Computed values

- Cs2AgBr [R3m, rhombohedral]: HSE06 volume 54 Å³/atom